Computed values

A free-standing 1.18 nm thick (111) film of Mo (Im-3m) (13 atomic layers, with 5.8 F atoms/nm² adsorbed in an ordered layer on the top face, 300 K, current along [10-1]) was studied in PBEsol on rescaled r2SCAN geometries (remark: not checked against measurements), where its ballistic conductance per width (Fermi level shifted by -0.2 eV) equals 6.84 G₀/nm, its ballistic conductance per width (Fermi level shifted by -0.1 eV) equals 7.04 G₀/nm, its ballistic conductance per width (Fermi level shifted by +0.1 eV) equals 6.78 G₀/nm and its ballistic conductance per width (Fermi level shifted by +0.2 eV) equals 4.93 G₀/nm.